Simulation summary

Sr2Ag2TeSeF2 in #99 by r²SCAN → rms thermal displacement of Se atoms parallel to c at 298 K 0.106 Å, Se RMS displacement ⊥ c at 298 K 0.103 Å, rms thermal displacement of F atoms parallel to c at 298 K 0.113 Å, F RMS displacement ⊥ c at 298 K 0.106 Å
beta-potassium tetrafluoroargentate(II) by r²SCAN → constant-volume specific heat (Cv, 298 K) 0.610 J/(g K)
β-tantalum oxide nitride in #14, electrons by r2SCAN with spin–orbit coupling → highest power factor normalised by the relaxation time at 300 K with a Seebeck coefficient of magnitude no less than 100 microvolts per K 3.8 ×10¹⁰ W/(m K² s)
GaAl7N8 in Cm by r²SCAN (remark: signs depend on the cell's orientation) → piezoelectric modulus d31 0.0 pC/N, piezoelectric modulus d32 0.0 pC/N, piezoelectric modulus d33 0.0 pC/N, piezoelectric modulus d35 2.6 pC/N
DyAsO4 in I41/amd, holes by r2SCAN with spin–orbit coupling → Seebeck coefficient at 300 K and a carrier concentration of 1e+18 cm⁻³ 748 μV K⁻¹, Seebeck coefficient at 300 K and a carrier concentration of 1e+19 cm⁻³ 550 μV K⁻¹, Seebeck coefficient at 300 K and a carrier concentration of 1e+20 cm⁻³ 356 μV K⁻¹, Seebeck coefficient at 300 K and a carrier concentration of 1e+21 cm⁻³ 179 μV K⁻¹
LiTaO2 in #194, temperature: 600 K by r²SCAN → cubic anharmonicity of the forces at classical thermal amplitudes as a percentage of the harmonic term 17, 4ph percentage of the scattering rate of heat-carrying modes 15, percentage contribution of tunneling to thermal conductivity 2
scandium dihydrogen phosphate (Sc(H2PO4)3) in #161, electrons by r2SCAN with spin–orbit coupling (remark: The electrons are so heavy that they may hop rather than move in bands, which the calculation assumes) → Seebeck coefficient at 900 K and a carrier concentration of 1e+18 cm⁻³ -851 μV K⁻¹, Seebeck coefficient at 900 K and a carrier concentration of 1e+19 cm⁻³ -653 μV K⁻¹, Seebeck coefficient at 900 K and a carrier concentration of 1e+20 cm⁻³ -454 μV K⁻¹, Seebeck coefficient at 900 K and a carrier concentration of 1e+21 cm⁻³ -256 μV K⁻¹
BaAgScSe3 in #63 by r2SCAN+rVV10 → rms displacement of Ag along the a axis at 298 K 0.132 Å, square root of the b-axis mean-square displacement of Ag at 298 K 0.121 Å, rms thermal displacement of Ag atoms parallel to c at 298 K 0.114 Å, rms displacement of Ba along the a axis at 298 K 0.093 Å, square root of the b-axis mean-square displacement of Ba at 298 K 0.105 Å, rms thermal displacement of Ba atoms parallel to c at 298 K 0.127 Å